DFT (PBEsol) predicts that the (100) surface of LaZnNiGe2 (I-4m2) (8.3 Å film) has a DOS within ~0.2 eV of E_F of 0.585 states/eV per atom.

DFT (PBEsol) gives monoclinic Ca2O2Cl3 (C2/m, no. 12) a frequency of the lowest Γ-point optical mode (negative values denote imaginary frequencies) of 84.09 1/cm.

optB88-vdW predicts that Zr incorporated on the Sn sublattice (Zr_Sn) in zeta′-Au5Sn (1 in 4) has a DOS within ~0.4 eV of E_F of 0.337 states/eV per atom.

WC predicts that tetragonal Cs2CaI2Cl2 (I4/mmm, no. 139) has a directionally averaged hole effective mass (harmonic mean) of 1.183 m_0.

HSE06+D3 predicts that an atomically thin sheet of monoclinic TiPtSe4 (C2/m, no. 12) (1 layer) has a calculated band-gap energy of 1.19 eV.

hybrid DFT (HSE06) predicts that a neutral Ga vacancy (V_Ga) (site 3 of 5) in monoclinic ordered GaP0.4As0.2Sb0.4 (C2, no. 5) (30-atom cell) has a calculated energy of the lowest unoccupied state relative to the highest occupied state of 0.000 eV.

hybrid DFT (HSE06) predicts that AuCuS4 (P2/c) has a median photon energy hν for optical transitions of 3.093 eV.

MVS predicts that the (100) facet of orthorhombic RaAg2SiSe4 (I222, no. 23) (10.3 Å film) (remark: doubtful: the cells may differ in a second way, such as a distortion that only some of them made, so their differences needn't come from the stated change) has an EA of 3.50 eV.

hybrid DFT (HSE06) predicts that the (110) facet of monoclinic KHfO3 (C2/c, no. 15) (7.7 Å film) has an EA of 0.91 eV.

r²SCAN+rVV10 predicts that TiCrCo2 (P4/mmm) (remark: doubtful) has a DOS within ~0.4 eV of E_F of 0.416 states/eV per atom, a degree of spin polarisation around E_F of 65.50 % and a largest on-site spin moment of 2.427 Bohr magnetons.

DFT (r2SCAN) predicts that the (010) facet of monoclinic HfPtSi (P2_1/m, no. 11) (7.8 Å film) has a work function Φ of 4.55 eV.

DFT (r2SCAN) gives a neutral Zr vacancy (V_Zr) (site 1 of 3) in orthorhombic Zr5Ge3 (Fmmm, no. 69) (32-atom cell, Ge-rich) an E_f of 0.87 eV.